| compound | symmetry | case | experimental value | method | remark | result |
|---|---|---|---|---|---|---|
| rhombohedral GaAl6P4As3 | R3m, #160 | - | - | r²SCAN | - | theoretical smallest direct gap 2.051 eV |
| HfNbPtS6 | P3m1 | -3% biaxial strain in the (0001) plane | - | rev-vdW-DF2 | - | atomic volume 19.2 Å3/atom |
| tetragonal W3Pd2 | I4/mmm, #139 | +1% biaxial strain in the (110) plane | - | r²SCAN | - | lattice parameter along the a axis 2.689 Å; c-axis lattice parameter 21.24 Å; density 16.54 g/cm3; mean NN distance 2.689 Å; d_min(Pd–first shell) 2.689 Å; d_max from Pd to its first coordination shell 2.868 Å |
| monoclinic Sc2GeSe4 | C2/m, #12 | - | - | HSE06 | - | first-shell ⟨d⟩ at the Se site 2.758 Å |
| MgZrRuRh | P-42m | - | - | r²SCAN | - | formation energy -0.59 eV per atom |
| Pd2PtC2 | C2 | -4.5% biaxial strain in the (010) plane, other dimensions held | - | HSE06 | - | theoretical energy band gap 0.00 eV |
| MnNi5Cu6 | Immm | at 6 GPa | - | PBEsol | - | atomic volume 10.7 Å3/atom |
| beta-CoGa | - | -0.75% biaxial strain in the (111) plane | - | OFR2 | - | density of states within about 0.2 eV of the Fermi energy 0.664 states/eV per atom; Fermi-surface average of vF 2.619 10⁵ m/s; strain energy 2.107 meV atom⁻¹; mean in-plane stress (negative in compression) -3.085 GPa |
| cubic Y3GeN | Pm-3m, #221 | - | - | r²SCAN | - | density of states within about 0.2 eV of the Fermi energy 0.542 states/eV per atom |
| trigonal Au3In2 | P-3m1, #164 | - | - | PBEsol+SOC | - | theoretical energy band gap 0.00 eV |
| ZnTe | F-43m | +2.25% shear strain between [110] and [001] | unstrained ZnTe (zincblende, F-43m): band gap 2.3 eV | DD-PBE0 | - | theoretical energy band gap 1.75 eV |
| VPd3 | P63/mmc | +1.5% biaxial strain in the (0001) plane, other dimensions held | - | r²SCAN | doubtful | μ_orb of the most magnetic element 0.011 Bohr magnetons; strain energy 7.226 meV atom⁻¹; mean in-plane stress (negative in compression) 4.633 GPa |
| trigonal AlSiO3 | P-31m, #162 | +1% uniaxial strain along [1-100] | - | SCAN | - | theoretical energy band gap 5.84 eV |
| orthorhombic Au3Sn | Pmmn, #59 | - | - | r²SCAN | - | density of states within about 0.2 eV of the Fermi energy 0.234 states/eV per atom |
| monoclinic As4Al2NSb5 | Pm, #6 | on the lattice of In4Al2NSb5 | - | HSE06 | - | density of states within about 0.4 eV of the Fermi energy 0.288 states/eV per atom |
| cubic LaPtSn | F-43m, #216 | - | - | HSE06 | - | density of states within about 0.2 eV of the Fermi energy 1.733 states/eV per atom; Fermi-surface average of vF 1.878 10⁵ m/s |
| hexagonal NiCo5Ge3 | P63/mcm, #193 | - | - | EV93 | - | density of states within about 0.4 eV of the Fermi energy 1.040 states/eV per atom; DOS spin polarization near EF -22.82 %; maximum site-projected spin moment 0.817 Bohr magnetons |
| tetragonal MgCo2Pd9 | I4/mmm, #139 | - | - | EAM (force field) | - | C44 75.59 GPa; VRH Poisson's ratio 0.383; polycrystalline longitudinal sound velocity 4.821 km s⁻¹; polycrystalline shear wave velocity 2.103 km s⁻¹; Debye temperature from elastic constants 289.2 K |
| monoclinic ordered HfSSe0.5Te0.5 | Pm, #6 | - | - | HSE06 | doubtful: it includes the strain energy of another functional's geometry | formation energy -1.30 eV per atom |
| ThCr2Si2-type SmCo2P2 | - | -0.8% uniaxial strain along [001] | - | r2SCAN+SOC | doubtful: the cells may be in different spin or electronic states, so their differences needn't come from the stated change | density of states within about 0.2 eV of the Fermi energy 0.906 states/eV per atom; maximum site-projected spin moment 5.131 Bohr magnetons; highest atom-resolved orbital moment mL in absolute value 0.690 Bohr magnetons |
| tetragonal BaYSe2H | P4/mmm, #123 | - | - | PET-MAD-S 1.6+D3(BJ) (machine-learned potential) | - | bulk modulus K 51 GPa |
| cubic Ba2SrFeO6 | Fm-3m, #225 | - | - | PBEsol | - | formation energy -2.18 eV per atom |
| trigonal AuAg5Sn6 | P-3m1, #164 | - | - | PET-OMat-S (machine-learned potential) | - | atomic volume 24.2 Å3/atom |
| monoclinic ordered Mo0.5W0.5Al3 | C2/m, #12 | - | - | vdW-DF-C09 | - | density of states within about 0.2 eV of the Fermi energy 0.648 states/eV per atom; DOS spin polarization near EF -1.73 %; maximum site-projected spin moment 0.209 Bohr magnetons |
| hexagonal Mg7Tl | P-6m2, #187 | - | - | OFR2 | - | atomic volume 22.1 Å3/atom |
| rhombohedral USn | R-3m, #166 | +2.4% uniaxial strain along [0001] | - | SOGGA | - | net spin moment 0.98 μB per atom |
| monoclinic Li3BiO4 | P2/c, #13 | - | - | HSE06 | - | atomic volume 10.2 Å3/atom |
| Rb3RhO4 | I4/mmm | -3% uniaxial strain along [100], other dimensions held | - | PBEsol+DMFT | - | largest unscreened (instantaneous) d-shell local moment 1.501 Bohr magnetons |
| orthorhombic CoPtNiSi3 | Pmm2, #25 | -1% biaxial strain in the (100) plane | - | r²SCAN | - | lattice parameter along the a axis 3.788 Å; lattice constant b 3.758 Å; c-axis lattice parameter 5.671 Å; density 8.166 g/cm3; mean NN distance 2.321 Å; d_min(Ni–first shell) 2.270 Å |
| MnGeSe4 | C2/m | spins alternating (110) planes | - | LDA | - | net spin moment 0.00 μB per atom |
| monoclinic Pt2NiAgCo8 | P2/m, #10 | -1% uniaxial strain along [010] | - | HISS | - | theoretical energy band gap 0.00 eV |
| C3H5ClN2S | P21/c | - | - | MACE-MPA-0+D3(BJ) (machine-learned potential) | doubtful: it relaxed to a cell whose proportions differ from the given one's by over 8% | bulk modulus K 15 GPa |